## CaAuInGa (space group Cmc2₁, no. 36)
DFT (r2SCAN) results
mean Bader charge (Ca): 1.39 e
mean Bader charge (Au): -1.33 e
mean Bader charge (In): 0.02 e
mean Bader charge (Ga): -0.08 e